Calculated properties

Compound  Symmetry  System  Theory  Remark  Result
oxygen interstitial defect in a-In-Zn-O, In/Zn = 5/1  -  peroxo species when q = 0, r(O–In) = 2.12, 2.19 Å and, for the partner atom, r(O′–In) = 2.18, 2.42 Å  r²SCAN  a learned potential made the glass; not checked against measurements, and a related check on crystals missed; one site in one model  E(0/-2) - E<sub>VBM</sub> 0.75 eV
gaseous CO(OH)2  -  name: carbonic acid  ωB97M-V//ωB97X-D3(BJ)  -  ionization energy without geometry relaxation 11.60 eV; adiabatic ionization energy 11.07 eV
Si(100)-2×1 saturated with one OH and one H per dimer (OH groups aligned on one side of the row)  -  band of the torsion of CH3 bonded to C (mixed with the skeletal bend at Hf bonded to three N and O; skeletal bend at N bonded to two C and Hf; one mode per cell) at the reacting site after the step O-H* + Hf(NEtMe)4 → O-Hf(NEtMe)3* + HNEtMe, slab model with a cell area of 1.2 nm²  PBEsol  the product may have lower forms  harmonic wavenumber 299 cm^-1
dissociative electron ionisation of an isolated WOF molecule giving neutral WF, O⁺ and 2 outgoing electrons  -  -  CCSD(T)//ωB97X-D3(BJ)  not checked against measurements; a large triples correction  thermochemical onset at 0 K 21.30 eV
third transition state in the aqueous cleavage of the Si-O bond of Si(OH)3-OSi(OH)F2 (a cluster model of SiO2) by HF with H3O⁺  -  3 further explicit waters, etchant at 1 mol/L, its parts already together, associative path; at this point: Si-O breaks and H transfer  ωB97M-V/SMD//B3LYP-D4  -  Si(central)–O(leaving) Wiberg index 0.21; charge of the central Si in Knizia's intrinsic atomic orbital scheme 1.98 e; charge of the departing O atom in the intrinsic atomic orbital basis -0.90 e
polar orthorhombic (Pca21) Hf0.5Zr0.5O2 with La on 6.25% of the cation sites and Ta on 6.25% of the cation sites  -  stress-free, one quasi-random Hf14Zr14La2Ta2O64 cell, single domain, axis 1 the long one and 3 along the polarization as counted from fluorite  LDA  not checked against measurements  stiffness coefficient C11 386 GPa; stiffness coefficient C22 394 GPa; stiffness coefficient C33 366 GPa; stiffness coefficient C23 139 GPa; stiffness coefficient C13 129 GPa; stiffness coefficient C12 163 GPa
ytterbium-doped Hf<sub>0.5</sub>Zr<sub>0.5</sub>O<sub>2</sub> in the polar Pca2_1 phase, Yb on 6.25% of cation sites with compensating V_O on 1.56% of O sites  -  stress-free, one Hf<sub>15</sub>Zr<sub>15</sub>Yb<sub>2</sub>O<sub>63</sub> SQS, monodomain, 1 = long axis, 3 = polarization direction with fluorite as the nonpolar reference  LDA  not checked against measurements  piezoelectric constant e<sub>33</sub> -1.46 C/m2; piezoelectric constant e<sub>31</sub> -0.88 C/m2; piezoelectric constant e<sub>32</sub> -1.42 C/m2; piezoelectric constant e<sub>15</sub> -0.10 C/m2; piezoelectric constant e<sub>24</sub> 0.72 C/m2
gas-phase reaction MoOBr3 → MoOBr2 + Br  -  -  a collision-limit estimate on PBE0-D3(BJ) with Lindemann falloff  not checked against measurements  log10(k<sub>max</sub> / s⁻¹) at 300 °C in 100 Pa N<sub>2</sub>, with k<sub>max</sub> an upper bound on the rate constant -9.1
Fd-3m silicon host with bismuth impurities at 3.12% occupancy of the Si site (1.5×10²¹ cm⁻³)  -  periodic dopants in the neutral charge state, lattice vectors of the r2SCAN-relaxed undoped host, spin-orbit effects omitted  LAK on r²SCAN geometries  not checked against measurements  folding-corrected band slope dE/dk at the Fermi surface relative to the undoped band's 1.02; fraction of spectral weight remaining in the unfolded band at the Fermi surface (FS) 87 %; fraction of the band's weight on bismuth at the Fermi surface 9.4 %; replaced-atom character of the undoped band at the Fermi surface 3.1 %
amorphous HfO<sub>2</sub> bearing 6.7 fluorine atoms per square nanometer  -  reaction BuSH → SBu* + H* (by S-H scission; BuSH = butanethiol), 1.19 nm² periodic slab, gas held at 10 Pa  transition-state theory on HSE06-D3(BJ)//r²SCAN+rVV10  r2SCAN+rVV10 missed its lab check on sticking probabilities; includes a rearrangement of the surface; one patch of a glass that a learned potential made; the slab has a lower form; with estimated vibrations  log10[k(250 °C)/s⁻¹] for the adsorbed precursor state reacting 4.7
tetragonal copper dialuminide  I4/mcm  Si replacing Cu (SiCu)  r²SCAN  -  point-defect relaxation volume from a 192-site supercell calculation 4.5 Å3; d<sub>min</sub>(defect–Cu) 2.35 Å; net atomic charge of the Si defect atom from Bader analysis -2.13 e
interstitial O at an asymmetric Σ75 (3 -4 0)/(2 -11 10) GB in fcc Cu, 52.2°  -  number 3 of 96 candidate sites, most stable first, ranked by a machine-learned force field, solute areal density 1.04 nm⁻²  PBEsol + Landauer transport  the same calculation in r2SCAN missed its lab check on pure metals' clean boundaries; may depend on the cell's size  RA_doped − RA_clean 0.118 fΩ m²; area-normalized resistance 0.313 fΩ m²; mean electron reflectivity 26.8 %; Landauer conductance per unit area 0.8560 ×10¹⁵ S/m²
Nb2SnC MAX phase  P63/mmc  -  PBEsol + Boltzmann transport  the same calculation in r2SCAN missed its lab check  electron mean free path λ along a at 295 K, from the ρλ product and the phonon-limited resistivity 7.89 nm; EMFP at 295 K, ∥ c (ρλ product / phonon-limited resistivity) 6.87 nm; current-weighted electron MFP along a at 295 K 8.30 nm; c-axis electron mean free path at 295 K (current-weighted average) 7.42 nm
reaction Ge(OH)<sub>3</sub>-GeH<sub>3</sub> + OH⁻ (Ge-Ge cleavage, aqueous, Ge cluster model)  -  3 additional explicit water molecules, 1 M etchant, associative mechanism  ωB97M-V/C-PCM//B3LYP-D4  this method missed its lab check; ωB97M-V's barriers for Ge and SiGe are far above those from measured etch rates  largest free energy barrier at 25 °C measured from the reactants or any preceding minimum 59.7 kJ mol⁻¹; log10 of the reaction rate per bond in 1/s from the Eyring equation at 25 °C with 1 M etchant 2.3
Σ11 (77-1)/(-5-57)[1-10] asymmetric tilt grain boundary in fcc Rh  -  -  r²SCAN + Landauer transport  this method missed its lab check  area-normalized resistance 0.372 fΩ m²; mean electron reflectivity seen from the (77-1) grain 46.7 %; mean electron reflectivity seen from the (-5-57) grain 45.0 %; Landauer conductance per unit area 1.232 ×10¹⁵ S/m²
α-cristobalite SiO2(101) with 4.9 single silanols per nm²  -  B atom (bonded to 3 Cl, and to O of the surface) of intact adsorbed BCl3, coverage 0.61 per nm²  r²SCAN on r²SCAN+rVV10 geometries  -  ground-state Bader charge of B 2.12 e; B Bader charge (core-hole state, incl. hole charge) 0.85 e; Bader electron gain ΔN of the adsorbate in response to core ionization (overestimates the transferred charge) 0.34
clean Ru(0001) surface  -  reaction Hf(OtBu)4 → C16H35HfO4* + H* (by C-H scission; Hf(OtBu)4 = tetrakis(tert-butoxo)hafnium) at a full inhibitor layer of butylphosphonic acid (bound by BuPO3H2 → PC4H10O3* + ½ H2; 5.7 per nm²), 1.57 nm² periodic slab, gas held at 10 Pa  transition-state theory on r²SCAN+rVV10  not checked against measurements; a surface atom is drawn up, over an unknown barrier; from a constrained structure, not a true saddle; its electronic state is in doubt; the final products' energy is unknown; the reference layer relaxed to a lower form; with estimated vibrations  common logarithm of the net per-site reaction rate in s⁻¹ at 150 °C, competition from other reactions ignored -100.4; common logarithm of the net per-site reaction rate in s⁻¹ at 250 °C, competition from other reactions ignored -82.3; common logarithm of the net per-site reaction rate in s⁻¹ at 350 °C, competition from other reactions ignored -70.0
wurtzite zinc oxide  -  Na replacing Zn (NaZn), in the q = -1 charge state  r²SCAN  such values missed their lab check, which had only other elements  initial-state Zn 2p core-level shift (CLS) in binding energy vs. pristine bulk, mean over 8 atoms 3.2 Å from the defect centre -0.49 eV; initial-state Zn 2p core-level shift (CLS) in binding energy vs. pristine bulk, mean over 4 atoms 3.3 Å from the defect centre -0.51 eV
zinc-blende GaAs  F-43m  B migration by the interstitial mechanism, path: the lowest for long-range travel, charge +1  PBEsol  -  activation energy for migration 0.76 eV
MoH2Cp2 adsorbed on Mo(110)  -  -  rev-vdW-DF2  some starts fell apart, so it may be short-lived  longest intra-adsorbate Mo-H bond length 1.84 Å
amorphous indium-gallium oxide (2:1 In:Ga)  -  O atom (neighbours Ga at 1.88 Å (which has 5 O), Ga at 2.04 Å (5 O), In at 2.15 Å (6 O); 2.49 Å from the defect) at an O vacancy (charge 0; the missing O was bonded to 1 In and 2 Ga; nearest metals Ga at 2.0 Å, In at 2.1 Å, Ga at 2.3 Å, In at 2.4 Å and In at 3.2 Å)  r²SCAN  not checked against measurements; a learned potential made the glass; with the core hole its sign may differ  initial-state O 1s binding energy relative to the average for oxygen in the defect-free film 0.32 eV; change in the atom's initial-state O 1s binding energy on introducing the defect 0.45 eV
(100)-cut slab of B1-MgO (Fm-3m) with 4 cationic layers and vacuum on both sides  -  pristine surface  r²SCAN+rVV10  not checked against measurements; the k-mesh can miss a band edge  EA (bulk band edge, mean of both faces) -0.29 eV
Li⁻ + OH channel in DEA to Li(OH) in the gas phase  -  -  r²SCAN-D4//ωB97X-D3(BJ)  not checked against measurements  thermochemical onset at 0 K 3.72 eV
pseudomorphic Ag/Ir(110)  -  -  RPBE  the same calculation in r2SCAN+rVV10 missed its lab check on wetting  wetting energy per atom for monolayer 1 (relative to unstrained bulk metal, negative if wetting is favorable) -0.54 eV; film growth energy per atom for monolayer 2, referenced to the relaxed bulk metal 0.02 eV; film growth energy per atom for monolayer 3, referenced to the relaxed bulk metal 0.04 eV; Δγ for the first monolayer, bulk-metal reference -0.81 J/m2; binding energy per atom of the first monolayer relative to free atoms (positive = bound) 2.56 eV; burial energy per atom of the first monolayer, below the substrate's top layer 1.93 eV
Y in place of Al at the 180° domain wall on (10-10) in wurtzite AlN  -  the zigzag inversion boundary IDB*, at +2% biaxial strain across the polar axis, charge 0, one defect per 93 Å² of wall, wall moving held flat  HSE06 on r²SCAN+rVV10 geometries  not checked against measurements  domain-wall step barrier through the defect, easier direction 2.529 eV; barrier to the wall stepping through the defect in the less favorable direction 2.733 eV; overall migration barrier of the domain wall past the defect in the easier direction 2.646 eV; largest overall uphill energy for the domain wall to get past the defect, harder of the two directions 2.733 eV; domain-wall propagation barrier in the absence of the defect, at equal wall area 2.491 eV
F at the Rh(111)/β-Si<sub>3</sub>N<sub>4</sub>(0001) coincidence interface  -  lowest-energy site, one solute atom per 1.56 nm², 25:3 surface unit cell match, twist angle 30°, Si<sub>3</sub>N<sub>4</sub> strain 2% and 2%  r²SCAN  an idealized interface, with no sites tried inside the Si3N4  shortest F-Si distance from the solute 1.59 Å; net Bader charge of the F solute -0.91 e; V<sub>Vor</sub>(F solute) 14.3 Å3
amorphous indium gallium zinc oxide with an atomic ratio of In:Ga:Zn = 2:1:2  -  In atom (bonded to 4 O; 3.45 Å from the defect) at an O vacancy holding one H (charge -1; as H on metal; the missing O was bonded to 1 In, 1 Ga and 1 Zn; nearest metals Ga at 1.9 Å, Zn at 1.9 Å, In at 2.2 Å, In at 3.5 Å and Ga at 3.5 Å)  r²SCAN  not checked against measurements; a learned potential made the glass; it may ionize in a larger cell; metals trap two of the electrons, and in HSE06 such forms are almost never as stable as charge +1; without the cell's charged background, about 0.2 eV higher per unit of positive charge; with the core hole its sign may differ  initial-state In 1s binding energy relative to the average for indium in the defect-free film 0.06 eV; change in the atom's initial-state In 1s binding energy on introducing the defect 0.12 eV
2H-tungsten diselenide  -  Pt replacing W (PtW)  r²SCAN+rVV10  this charge state isn't settled  Q<sub>Bader</sub>(Pt), q = 0 -0.07 e
reaction of [VO(H<sub>2</sub>O)<sub>5</sub>]²⁺ with NH<sub>3</sub> in water to give [VO(NH<sub>3</sub>)(H<sub>2</sub>O)<sub>4</sub>]²⁺ and H<sub>2</sub>O  -  -  LC-ωPBE-D3(BJ)/SMD//B3LYP-D4 with no outer waters  the same calculation in ωB97M-V/SMD missed its lab check; the method's mean absolute error on like measurements is 8.8 log units  log K for binding at 25 °C 7.4
bare W(110) surface  -  ordered monolayer of the amine C8H19N (R-NH2 → RNH2*, R = octyl), 3.54 molecules/nm², 1 per cell  r²SCAN+rVV10 on rev-vdW-DF2 geometries  not checked against measurements  per-molecule reaction energy ΔE<sub>r</sub> (from the uncoated surface and gaseous reactant, ΔE<sub>r</sub> < 0 favorable) -1.91 eV; bare-surface work function Φ<sub>0</sub> 5.02 eV
monoclinic zirconia  -  Rh replacing Zr (RhZr), charge -1, atom: O with 3 Zr at 2.07 to 2.13 Å, 2.9 Å from the defect  HSE06 ΔSCF on r²SCAN geometries  such values missed their lab check  O 1s core-level shift relative to the same site in the perfect crystal -0.88 eV; O 1s binding energy minus its site-averaged value in the defect-free lattice -0.63 eV
surface reaction CH<sub>2</sub>N(a) → HCN(a) + H(a) on the Si termination of HfSi(210) (unit cell axes b < c < a)  -  -  harmonic transition-state theory on rev-vdW-DF2  this method missed its lab check on barriers  log10(k<sub>f</sub>/s⁻¹) at 200 °C 2.4; log10(k<sub>f</sub>/s⁻¹) at 300 °C 4.4; log10(k<sub>f</sub>/s⁻¹) at 400 °C 5.7; common logarithm of the rate constant of the back reaction in s⁻¹ per site, at 300 °C and unit coverages 8.8